Calculated properties

HSE06 hybrid DFT predicts that tetragonal In2NbVO8 [I-4] (remark: doubtful: the cell and its end members may not have kept one structure) has an energy of mixing from InVO4 and InNbO4 in the I41/a structure of -2.177 meV/atom.